DFT results

compound; case; theory; remark; net atomic charge of that N from Bader analysis [e]
N_O in a-InGaZnO4 (cooling rate 3 K/ps); charge 0, with N bonded to Ga at 1.89 Å, Zn at 1.96 Å, In at 2.17 Å, In at 2.26 Å; r2SCAN; a learned potential made the glass; -1.35